| formula | symmetry | system | theory | remark | result |
|---|---|---|---|---|---|
| triclinic Zn4SiGe3O12 | P-1 | - | DFT-r2SCAN | - | volume 9 Å³/atom |
| RhBr3 | - | sulfur-on-bromine substitution in a sheet, 1 out of 24 | DFT-HSE06 | doubtful | ionization energy 7.1 eV |
| tetragonal LaCuNiGe2 | I-4m2 | (100)-oriented surface, 8.3 Å thick film | PET-OMat-S (machine-learned potential) | - | surface energy 1.2 J/m2 |
| orthorhombic Nb3As2P | Imm2 | - | DFT-r2SCAN | - | lattice constant a 3.428 Å; lattice constant b 10.23 Å; lattice constant c 11.66 Å |